Relaxed structures from a DFT study of Ta on Si's site at the Si core of the Frank partial of vacancy type in SiC (P63mc)

They can include metastable forms and reference structures, such as a clean host or a free molecule. Learned potentials proposed many of the starting structures, and made any amorphous part.

The defect in the perfect supercell (C384Si383Ta, charge -1, net moment 2 μB), relaxed in r2SCAN:
768
Lattice="15.992 -20.1532 0 15.992 20.1532 0 0 0 12.3107" pbc="T T T"
C 15.991 -18.242 -0.001
Si 17.755 -17.652 0
C 17.777 -15.739 0
Si 15.992 -15.13 0
C 10.66 -13.227 0
C 15.992 -13.231 0
C 21.324 -13.226 0
Si 14.216 -12.6 0
Si 19.545 -12.598 0
C 8.884 -10.702 0
C 14.215 -10.702 0
C 19.546 -10.702 0
Si 10.662 -10.078 0
Si 15.992 -10.08 0
Si 21.322 -10.079 0
C 10.662 -8.189 0
C 15.992 -8.19 0
C 21.322 -8.189 0
Si 7.109 -7.558 0
Si 12.439 -7.559 0
Si 17.769 -7.559 0
Si 23.099 -7.558 0
C 7.112 -5.664 0
C 12.441 -5.664 0
C 17.769 -5.664 0
C 23.097 -5.664 0
Si 5.334 -5.038 0
Si 10.664 -5.04 0
Si 15.992 -5.04 0
Si 21.322 -5.04 0
Si 26.652 -5.037 0
C 5.337 -3.151 0
C 10.666 -3.151 0
C 15.992 -3.151 0
C 21.319 -3.151 0
C 26.646 -3.149 0
Si 3.552 -2.52 0
Si 8.889 -2.52 0
Si 14.216 -2.52 0
Si 19.544 -2.52 0
Si 24.871 -2.519 0
C 29.947 -0.689 0
C 3.559 -0.625 0
C 8.893 -0.625 0
C 14.217 -0.625 0
C 19.541 -0.625 0
C 24.86 -0.625 0
Si 5.335 -0.002 0
Si 10.666 -0.001 0
Si 15.992 -0.001 0
Si 21.318 -0.001 0
Si 26.639 -0.005 0
C 5.337 1.889 0
C 10.666 1.888 0
C 15.992 1.888 0
C 21.319 1.888 0
C 26.646 1.886 0
Si 7.11 2.518 0
Si 12.44 2.519 0
Si 17.768 2.519 0
Si 23.097 2.518 0
Si 28.428 2.516 0
C 7.112 4.414 0
C 12.44 4.414 0
C 17.769 4.414 0
C 23.097 4.414 0
C 28.428 4.415 0
Si 5.333 5.037 0
Si 10.663 5.038 0
Si 15.992 5.039 0
Si 21.322 5.038 0
Si 26.654 5.036 0
C 10.662 6.927 0
C 15.992 6.927 0
C 21.322 6.926 0
Si 8.885 7.557 0
Si 14.216 7.559 0
Si 19.546 7.558 0
Si 24.877 7.556 0
C 8.884 9.452 0
C 14.216 9.453 0
C 19.546 9.452 0
Si 10.661 10.076 0
Si 15.992 10.079 0
Si 21.324 10.075 0
C 10.66 11.963 0
C 15.992 11.967 0
C 21.325 11.961 0
Si 12.437 12.597 0
Si 17.766 12.605 0
C 12.434 14.487 0
C 17.766 14.502 0
Si 15.991 15.156 0
C 15.991 17.078 0
Si 14.15 17.632 0
Ta 15.99 19.87 -0.001
Si 15.108 -17.65 1.525
C 15.098 -15.738 1.545
Si 13.328 -15.119 1.54
Si 18.657 -15.119 1.536
C 13.325 -13.226 1.539
C 18.659 -13.227 1.539
Si 11.55 -12.597 1.538
Si 16.88 -12.6 1.538
C 11.549 -10.701 1.539
C 16.881 -10.702 1.538
C 22.211 -10.701 1.539
Si 7.996 -10.078 1.539
Si 13.327 -10.08 1.538
Si 18.657 -10.08 1.539
C 7.998 -8.19 1.539
C 13.327 -8.19 1.539
C 18.657 -8.19 1.539
C 23.987 -8.189 1.539
Si 9.774 -7.558 1.539
Si 15.104 -7.559 1.538
Si 20.433 -7.559 1.539
Si 25.764 -7.557 1.539
C 9.776 -5.664 1.539
C 15.105 -5.664 1.539
C 20.433 -5.664 1.539
C 25.762 -5.664 1.539
Si 7.999 -5.039 1.539
Si 13.328 -5.04 1.539
Si 18.657 -5.04 1.539
Si 23.986 -5.039 1.539
C 2.688 -3.168 1.544
C 8.003 -3.151 1.539
C 13.329 -3.151 1.539
C 18.656 -3.151 1.539
C 23.982 -3.151 1.54
Si 6.224 -2.52 1.539
Si 11.553 -2.52 1.539
Si 16.88 -2.52 1.539
Si 22.207 -2.52 1.539
Si 27.529 -2.518 1.546
C 6.231 -0.625 1.539
C 11.555 -0.625 1.538
C 16.879 -0.625 1.538
C 22.202 -0.625 1.539
Si 8.003 -0.001 1.538
Si 13.329 -0.001 1.538
Si 18.655 -0.001 1.539
Si 23.979 -0.002 1.541
C 2.676 1.892 1.543
C 8.002 1.888 1.539
C 13.329 1.888 1.539
C 18.656 1.888 1.539
C 23.982 1.888 1.54
C 29.306 1.892 1.543
Si 4.446 2.52 1.54
Si 9.776 2.519 1.539
Si 15.104 2.519 1.539
Si 20.433 2.519 1.539
Si 25.762 2.517 1.539
C 4.448 4.416 1.539
C 9.776 4.414 1.539
C 15.105 4.414 1.539
C 20.433 4.414 1.539
C 25.762 4.414 1.539
Si 7.998 5.037 1.539
Si 13.328 5.038 1.539
Si 18.657 5.038 1.539
Si 23.988 5.037 1.539
C 7.997 6.926 1.539
C 13.327 6.927 1.538
C 18.657 6.927 1.539
C 23.987 6.926 1.539
Si 6.219 7.556 1.539
Si 11.55 7.558 1.539
Si 16.881 7.559 1.538
Si 22.211 7.557 1.539
C 11.55 9.452 1.539
C 16.881 9.453 1.538
C 22.211 9.451 1.539
Si 7.996 10.075 1.539
Si 13.327 10.079 1.539
Si 18.657 10.079 1.538
C 13.327 11.966 1.539
C 18.658 11.967 1.537
Si 15.105 12.604 1.536
Si 20.437 12.594 1.538
C 15.103 14.501 1.535
C 20.441 14.484 1.539
Si 13.319 15.111 1.544
Si 18.666 15.111 1.541
C 29.3 -3.168 1.553
C 27.488 -0.626 1.564
Si 2.707 0.005 1.575
Si 29.261 0.005 1.552
Si 16.912 17.63 1.591
C 1.018 -0.691 1.75
C 15.991 -18.261 3.084
Si 17.769 -17.637 3.076
C 17.769 -15.739 3.077
Si 15.989 -15.119 3.075
C 10.659 -13.226 3.078
C 15.993 -13.226 3.078
C 21.324 -13.227 3.078
Si 14.216 -12.598 3.077
Si 19.546 -12.598 3.077
C 8.884 -10.701 3.078
C 14.215 -10.701 3.078
C 19.546 -10.702 3.078
Si 10.662 -10.078 3.077
Si 15.992 -10.08 3.077
Si 21.322 -10.079 3.078
C 10.662 -8.189 3.078
C 15.992 -8.19 3.077
C 21.322 -8.19 3.078
Si 7.109 -7.558 3.078
Si 12.439 -7.559 3.077
Si 17.769 -7.559 3.077
Si 23.098 -7.558 3.078
C 7.112 -5.665 3.078
C 12.441 -5.664 3.078
C 17.769 -5.664 3.077
C 23.097 -5.664 3.078
Si 5.335 -5.04 3.077
Si 10.664 -5.04 3.078
Si 15.993 -5.04 3.077
Si 21.321 -5.04 3.078
Si 26.65 -5.04 3.08
C 5.343 -3.154 3.08
C 10.667 -3.151 3.078
C 15.992 -3.151 3.077
C 21.318 -3.151 3.078
C 26.642 -3.154 3.083
Si 3.567 -2.518 3.081
Si 8.889 -2.52 3.078
Si 14.217 -2.52 3.077
Si 19.543 -2.52 3.078
Si 24.869 -2.52 3.081
C 3.605 -0.626 3.102
C 8.893 -0.625 3.077
C 14.217 -0.625 3.077
C 19.541 -0.625 3.078
C 24.853 -0.625 3.086
C 30.205 -0.624 3.073
Si 0.014 0.005 3.12
Si 5.357 -0.001 3.089
Si 10.666 -0.001 3.077
Si 15.992 -0.001 3.077
Si 21.317 -0.001 3.078
Si 26.626 0 3.09
C 5.341 1.89 3.079
C 10.666 1.888 3.077
C 15.992 1.888 3.077
C 21.319 1.888 3.078
C 26.643 1.89 3.082
Si 7.113 2.52 3.079
Si 12.441 2.519 3.077
Si 17.768 2.52 3.077
Si 23.096 2.519 3.078
Si 28.426 2.521 3.078
C 7.112 4.415 3.078
C 12.441 4.414 3.077
C 17.769 4.414 3.077
C 23.097 4.414 3.078
C 28.425 4.417 3.08
Si 5.332 5.036 3.078
Si 10.663 5.038 3.077
Si 15.992 5.039 3.077
Si 21.322 5.038 3.078
Si 26.652 5.037 3.078
C 10.662 6.926 3.077
C 15.992 6.927 3.077
C 21.322 6.927 3.078
Si 8.885 7.557 3.078
Si 14.215 7.558 3.077
Si 19.545 7.559 3.077
Si 24.876 7.557 3.078
C 8.884 9.451 3.078
C 14.215 9.452 3.077
C 19.546 9.453 3.077
Si 10.661 10.075 3.078
Si 15.992 10.079 3.077
Si 21.323 10.076 3.078
C 10.659 11.962 3.078
C 15.991 11.966 3.076
C 21.324 11.963 3.078
Si 12.437 12.594 3.079
Si 17.769 12.598 3.078
C 12.433 14.483 3.082
C 17.77 14.488 3.078
Si 15.989 15.11 3.084
C 15.985 16.984 3.095
Si 14.216 17.634 3.072
Si 15.102 -17.631 4.615
C 15.1 -15.736 4.618
Si 13.325 -15.116 4.617
Si 18.656 -15.119 4.615
C 13.326 -13.225 4.617
C 18.658 -13.228 4.617
Si 11.55 -12.597 4.616
Si 16.881 -12.598 4.616
C 11.55 -10.701 4.616
C 16.881 -10.701 4.616
C 22.211 -10.702 4.617
Si 7.996 -10.078 4.617
Si 13.327 -10.079 4.616
Si 18.657 -10.079 4.616
C 7.998 -8.19 4.617
C 13.327 -8.189 4.616
C 18.657 -8.189 4.616
C 23.986 -8.19 4.616
Si 9.774 -7.558 4.617
Si 15.104 -7.559 4.616
Si 20.433 -7.559 4.616
Si 25.763 -7.559 4.617
C 9.777 -5.664 4.617
C 15.105 -5.664 4.616
C 20.432 -5.664 4.616
C 25.76 -5.666 4.618
Si 8 -5.04 4.617
Si 13.329 -5.04 4.616
Si 18.657 -5.04 4.616
Si 23.985 -5.04 4.617
C 8.005 -3.152 4.617
C 13.33 -3.151 4.616
C 18.655 -3.151 4.616
C 23.98 -3.152 4.618
C 29.314 -3.151 4.616
C 2.669 -3.148 4.617
Si 6.228 -2.519 4.618
Si 11.554 -2.52 4.616
Si 16.88 -2.52 4.616
Si 22.206 -2.52 4.618
Si 27.538 -2.52 4.617
C 6.244 -0.625 4.623
C 11.556 -0.625 4.615
C 16.878 -0.625 4.616
C 22.199 -0.625 4.619
C 27.533 -0.625 4.618
Si 2.673 -0.005 4.62
Si 8.01 -0.001 4.62
Si 13.33 -0.001 4.616
Si 18.654 -0.001 4.616
Si 23.975 -0.001 4.621
Si 29.315 -0.002 4.614
C 2.669 1.886 4.617
C 8.004 1.889 4.617
C 13.33 1.888 4.616
C 18.655 1.888 4.616
C 23.98 1.889 4.618
C 29.314 1.89 4.617
Si 4.444 2.516 4.616
Si 9.778 2.519 4.617
Si 15.105 2.52 4.616
Si 20.432 2.52 4.616
Si 25.76 2.52 4.618
C 4.444 4.413 4.616
C 9.777 4.414 4.617
C 15.105 4.414 4.616
C 20.432 4.414 4.616
C 25.76 4.416 4.617
Si 7.998 5.037 4.617
Si 13.328 5.038 4.616
Si 18.657 5.039 4.616
Si 23.986 5.038 4.617
C 7.997 6.926 4.617
C 13.327 6.926 4.616
C 18.657 6.927 4.616
C 23.986 6.927 4.616
Si 6.219 7.556 4.617
Si 11.55 7.557 4.616
Si 16.88 7.559 4.616
Si 22.211 7.558 4.617
C 11.549 9.45 4.616
C 16.88 9.452 4.616
C 22.211 9.452 4.617
Si 7.995 10.075 4.616
Si 13.326 10.075 4.617
Si 18.657 10.077 4.616
C 13.325 11.96 4.617
C 18.658 11.964 4.617
Si 15.101 12.594 4.617
Si 20.435 12.597 4.616
C 15.099 14.482 4.619
C 20.436 14.49 4.616
Si 13.324 15.115 4.617
Si 18.657 15.118 4.616
Si 16.878 17.635 4.623
C 0.891 -0.626 4.651
C 15.988 -18.261 6.155
Si 17.768 -17.638 6.155
C 17.769 -15.74 6.155
Si 15.99 -15.117 6.155
C 10.66 -13.226 6.155
C 15.993 -13.226 6.155
C 21.324 -13.228 6.155
Si 14.216 -12.597 6.155
Si 19.545 -12.598 6.155
C 8.884 -10.701 6.155
C 14.215 -10.701 6.155
C 19.546 -10.702 6.155
Si 10.662 -10.078 6.155
Si 15.993 -10.079 6.155
Si 21.322 -10.079 6.155
C 10.663 -8.189 6.155
C 15.992 -8.189 6.155
C 21.321 -8.19 6.155
Si 7.109 -7.557 6.155
Si 12.44 -7.559 6.155
Si 17.769 -7.559 6.155
Si 23.098 -7.559 6.155
C 7.111 -5.664 6.155
C 12.441 -5.664 6.155
C 17.769 -5.664 6.155
C 23.095 -5.665 6.155
Si 5.333 -5.038 6.155
Si 10.665 -5.04 6.155
Si 15.993 -5.04 6.155
Si 21.32 -5.04 6.155
Si 26.65 -5.039 6.155
C 5.338 -3.15 6.155
C 10.668 -3.152 6.155
C 15.992 -3.151 6.155
C 21.316 -3.152 6.155
C 26.647 -3.152 6.155
Si 3.558 -2.517 6.155
Si 8.893 -2.52 6.155
Si 14.217 -2.52 6.155
Si 19.542 -2.52 6.155
Si 24.872 -2.52 6.155
C 3.568 -0.625 6.155
C 8.902 -0.625 6.155
C 14.217 -0.625 6.155
C 19.538 -0.625 6.155
C 24.867 -0.625 6.155
C 30.202 -0.625 6.155
Si 0 0.001 6.155
Si 5.342 -0.003 6.155
Si 10.671 -0.001 6.155
Si 15.992 -0.001 6.155
Si 21.313 -0.001 6.155
Si 26.648 -0.001 6.155
C 5.337 1.887 6.155
C 10.668 1.888 6.155
C 15.992 1.888 6.155
C 21.317 1.888 6.155
C 26.647 1.889 6.155
Si 7.112 2.518 6.155
Si 12.442 2.52 6.155
Si 17.768 2.52 6.155
Si 23.094 2.52 6.155
Si 28.428 2.519 6.155
C 7.111 4.414 6.155
C 12.441 4.414 6.155
C 17.769 4.414 6.155
C 23.096 4.415 6.155
C 28.426 4.415 6.155
Si 5.331 5.035 6.155
Si 10.664 5.038 6.155
Si 15.993 5.039 6.155
Si 21.321 5.038 6.155
Si 26.651 5.038 6.155
C 10.662 6.926 6.155
C 15.992 6.926 6.155
C 21.321 6.927 6.155
Si 8.885 7.557 6.155
Si 14.215 7.557 6.155
Si 19.545 7.558 6.155
Si 24.876 7.557 6.155
C 8.884 9.451 6.155
C 14.215 9.45 6.155
C 19.546 9.452 6.155
Si 10.661 10.075 6.155
Si 15.992 10.076 6.155
Si 21.323 10.077 6.155
C 10.66 11.962 6.155
C 15.992 11.961 6.155
C 21.324 11.964 6.155
Si 12.437 12.595 6.155
Si 17.769 12.597 6.155
C 12.434 14.488 6.155
C 17.768 14.49 6.155
Si 15.988 15.113 6.155
C 15.988 16.996 6.155
Si 14.212 17.633 6.155
Si 15.102 -17.631 7.695
C 15.1 -15.735 7.692
Si 13.325 -15.116 7.693
Si 18.656 -15.119 7.695
C 13.326 -13.225 7.694
C 18.658 -13.228 7.694
Si 11.55 -12.597 7.694
Si 16.881 -12.598 7.694
C 11.55 -10.701 7.694
C 16.881 -10.701 7.694
C 22.211 -10.702 7.694
Si 7.996 -10.078 7.694
Si 13.327 -10.079 7.694
Si 18.657 -10.079 7.694
C 7.998 -8.19 7.694
C 13.327 -8.189 7.694
C 18.657 -8.189 7.694
C 23.986 -8.19 7.694
Si 9.774 -7.559 7.694
Si 15.104 -7.559 7.694
Si 20.433 -7.559 7.694
Si 25.763 -7.559 7.694
C 9.777 -5.664 7.694
C 15.105 -5.664 7.694
C 20.432 -5.664 7.694
C 25.76 -5.666 7.693
Si 8 -5.04 7.694
Si 13.329 -5.04 7.694
Si 18.657 -5.04 7.694
Si 23.985 -5.04 7.693
C 8.005 -3.152 7.693
C 13.33 -3.151 7.694
C 18.655 -3.151 7.694
C 23.98 -3.152 7.692
C 29.314 -3.151 7.695
C 2.669 -3.148 7.693
Si 6.228 -2.519 7.693
Si 11.554 -2.52 7.694
Si 16.88 -2.52 7.694
Si 22.206 -2.52 7.693
Si 27.538 -2.52 7.694
C 0.891 -0.626 7.66
C 6.244 -0.625 7.687
C 11.556 -0.625 7.695
C 16.878 -0.625 7.694
C 22.199 -0.625 7.691
C 27.533 -0.625 7.693
Si 2.673 -0.005 7.69
Si 8.01 -0.001 7.691
Si 13.33 -0.001 7.695
Si 18.654 -0.001 7.694
Si 23.975 -0.001 7.69
Si 29.315 -0.002 7.696
C 2.669 1.886 7.693
C 8.004 1.889 7.693
C 13.33 1.888 7.694
C 18.655 1.888 7.694
C 23.98 1.889 7.692
C 29.314 1.89 7.693
Si 4.444 2.516 7.694
Si 9.778 2.519 7.694
Si 15.105 2.52 7.694
Si 20.432 2.52 7.694
Si 25.76 2.52 7.692
C 4.444 4.413 7.694
C 9.777 4.414 7.694
C 15.105 4.414 7.694
C 20.432 4.414 7.694
C 25.76 4.416 7.693
Si 7.998 5.037 7.694
Si 13.328 5.038 7.694
Si 18.657 5.039 7.694
Si 23.986 5.038 7.694
C 7.997 6.926 7.694
C 13.327 6.926 7.694
C 18.657 6.927 7.694
C 23.986 6.927 7.694
Si 6.219 7.556 7.694
Si 11.55 7.557 7.694
Si 16.88 7.559 7.694
Si 22.211 7.558 7.694
C 11.549 9.45 7.694
C 16.88 9.452 7.695
C 22.211 9.452 7.694
Si 7.995 10.075 7.694
Si 13.326 10.075 7.694
Si 18.657 10.077 7.694
C 13.325 11.96 7.693
C 18.658 11.964 7.694
Si 15.101 12.594 7.693
Si 20.435 12.597 7.694
C 15.099 14.482 7.692
C 20.436 14.49 7.694
Si 13.324 15.115 7.693
Si 18.657 15.118 7.695
Si 16.878 17.636 7.687
C 15.991 -18.26 9.226
Si 17.769 -17.637 9.234
C 17.769 -15.739 9.233
Si 15.989 -15.119 9.235
C 10.659 -13.226 9.233
C 15.992 -13.226 9.232
C 21.324 -13.227 9.232
Si 14.215 -12.598 9.233
Si 19.546 -12.598 9.233
C 8.884 -10.701 9.233
C 14.215 -10.701 9.233
C 19.546 -10.702 9.232
Si 10.662 -10.078 9.233
Si 15.992 -10.08 9.233
Si 21.322 -10.079 9.233
C 10.662 -8.189 9.233
C 15.992 -8.19 9.233
C 21.322 -8.19 9.233
Si 7.109 -7.558 9.233
Si 12.439 -7.559 9.233
Si 17.769 -7.559 9.233
Si 23.099 -7.558 9.233
C 7.113 -5.665 9.232
C 12.441 -5.664 9.233
C 17.769 -5.664 9.233
C 23.097 -5.664 9.233
Si 5.335 -5.04 9.233
Si 10.664 -5.04 9.233
Si 15.993 -5.04 9.233
Si 21.321 -5.04 9.233
Si 26.65 -5.04 9.23
C 5.343 -3.154 9.23
C 10.666 -3.151 9.233
C 15.992 -3.151 9.233
C 21.318 -3.151 9.233
C 26.642 -3.154 9.227
Si 3.567 -2.518 9.229
Si 8.889 -2.52 9.233
Si 14.217 -2.52 9.233
Si 19.543 -2.52 9.233
Si 24.869 -2.52 9.229
C 3.605 -0.626 9.208
C 8.893 -0.625 9.233
C 14.217 -0.625 9.233
C 19.541 -0.625 9.233
C 24.853 -0.625 9.224
C 30.205 -0.624 9.237
Si 0.014 0.005 9.19
Si 5.357 -0.001 9.221
Si 10.666 -0.001 9.233
Si 15.992 -0.001 9.233
Si 21.317 -0.001 9.232
Si 26.627 0 9.221
C 5.342 1.89 9.231
C 10.666 1.888 9.233
C 15.992 1.888 9.233
C 21.318 1.888 9.233
C 26.643 1.89 9.228
Si 7.113 2.52 9.232
Si 12.441 2.519 9.233
Si 17.768 2.52 9.233
Si 23.096 2.519 9.232
Si 28.426 2.521 9.232
C 7.112 4.415 9.232
C 12.441 4.414 9.233
C 17.769 4.414 9.233
C 23.097 4.414 9.233
C 28.425 4.417 9.23
Si 5.332 5.036 9.233
Si 10.663 5.038 9.233
Si 15.993 5.039 9.233
Si 21.322 5.038 9.233
Si 26.652 5.037 9.232
C 10.662 6.926 9.233
C 15.992 6.927 9.233
C 21.321 6.927 9.233
Si 8.885 7.557 9.233
Si 14.215 7.558 9.233
Si 19.545 7.559 9.233
Si 24.876 7.557 9.233
C 8.884 9.451 9.233
C 14.215 9.452 9.233
C 19.546 9.453 9.233
Si 10.661 10.075 9.233
Si 15.992 10.079 9.234
Si 21.323 10.076 9.233
C 10.659 11.962 9.233
C 15.991 11.966 9.234
C 21.324 11.963 9.232
Si 12.437 12.594 9.231
Si 17.769 12.598 9.232
C 12.433 14.483 9.229
C 17.77 14.488 9.232
Si 15.989 15.111 9.227
C 15.985 16.984 9.216
Si 14.216 17.634 9.239
C 1.019 -0.69 10.559
C 27.488 -0.626 10.746
Si 2.708 0.005 10.735
Si 16.912 17.63 10.719
Si 15.108 -17.65 10.785
C 15.098 -15.738 10.765
Si 13.328 -15.119 10.771
Si 18.657 -15.119 10.775
C 13.325 -13.226 10.771
C 18.659 -13.227 10.771
Si 11.55 -12.597 10.772
Si 16.88 -12.6 10.773
C 11.549 -10.701 10.772
C 16.881 -10.702 10.772
C 22.211 -10.701 10.771
Si 7.996 -10.078 10.772
Si 13.327 -10.08 10.772
Si 18.657 -10.08 10.772
C 7.998 -8.19 10.772
C 13.327 -8.19 10.772
C 18.657 -8.19 10.772
C 23.987 -8.189 10.772
Si 9.774 -7.558 10.772
Si 15.104 -7.559 10.772
Si 20.433 -7.559 10.772
Si 25.764 -7.557 10.772
C 9.776 -5.664 10.772
C 15.105 -5.664 10.772
C 20.433 -5.664 10.772
C 25.762 -5.664 10.771
Si 7.999 -5.039 10.772
Si 13.328 -5.04 10.772
Si 18.657 -5.04 10.772
Si 23.986 -5.039 10.771
C 2.688 -3.168 10.767
C 8.003 -3.151 10.771
C 13.329 -3.151 10.772
C 18.656 -3.151 10.772
C 23.982 -3.151 10.771
C 29.3 -3.168 10.758
Si 6.224 -2.52 10.772
Si 11.553 -2.52 10.772
Si 16.88 -2.52 10.772
Si 22.207 -2.52 10.771
Si 27.529 -2.518 10.764
C 6.231 -0.625 10.771
C 11.555 -0.625 10.772
C 16.879 -0.625 10.772
C 22.202 -0.625 10.771
Si 8.003 -0.001 10.772
Si 13.329 -0.001 10.772
Si 18.655 -0.001 10.772
Si 23.979 -0.002 10.77
Si 29.261 0.005 10.759
C 2.676 1.892 10.767
C 8.002 1.888 10.771
C 13.329 1.888 10.772
C 18.656 1.888 10.772
C 23.982 1.888 10.771
C 29.306 1.892 10.767
Si 4.446 2.52 10.771
Si 9.776 2.519 10.772
Si 15.104 2.519 10.772
Si 20.433 2.519 10.772
Si 25.762 2.517 10.771
C 4.448 4.416 10.771
C 9.776 4.414 10.772
C 15.105 4.414 10.772
C 20.433 4.414 10.772
C 25.762 4.414 10.771
Si 7.998 5.037 10.772
Si 13.328 5.038 10.772
Si 18.657 5.038 10.772
Si 23.988 5.037 10.772
C 7.997 6.926 10.772
C 13.327 6.927 10.772
C 18.657 6.927 10.772
C 23.987 6.926 10.772
Si 6.219 7.556 10.771
Si 11.55 7.558 10.772
Si 16.881 7.559 10.772
Si 22.211 7.557 10.772
C 11.55 9.452 10.772
C 16.881 9.453 10.772
C 22.211 9.451 10.771
Si 7.996 10.075 10.772
Si 13.327 10.079 10.771
Si 18.657 10.079 10.773
C 13.327 11.966 10.771
C 18.658 11.967 10.773
Si 15.105 12.604 10.775
Si 20.437 12.594 10.772
C 15.103 14.501 10.775
C 20.441 14.484 10.772
Si 13.319 15.111 10.767
Si 18.665 15.111 10.77
